DFT results

A15 V3Ir (Pm-3n), element: N; DFT (r2SCAN); average binding energy Eb of the nitrogen filling the structure: 0.93 eV